At the DFT-r2SCAN level, the (Liᵢ–C(O)) defect complex in α-quartz SiO₂ (P3₂21, #154) (total spin moment of 1 μB in the +2 charge state and 2 μB in the +1 charge state, with a metastable structure in the +1 charge state) (remark: one charge is never the lowest (negative U); the pair isn't bound at some charges; one vibration describes it poorly; from an extrapolated curve; such values missed their lab check) shows an electron–phonon coupling strength (Huang–Rhys factor) in charge state +1, from the geometry of charge state +2 of 140.
According to DFT-HSE06, the (Hᵢ–Ge(Si)) defect complex in 4H-SiC (at the k site of the Si sublattice, magnetization 0 μB (charge state +1) and 1 μB (charge state 0), metastable geometry in charge state +1) (remark: one charge is never the lowest (negative U); one vibration describes it poorly; such values missed their lab check) has an electron–phonon coupling strength (Huang–Rhys factor) in charge state +1, from the geometry of charge state 0 of 18, an effective phonon energy at charge +1, +1/0 configuration coordinate of 149 meV and an effective phonon energy at charge 0, +1/0 configuration coordinate of 73 meV.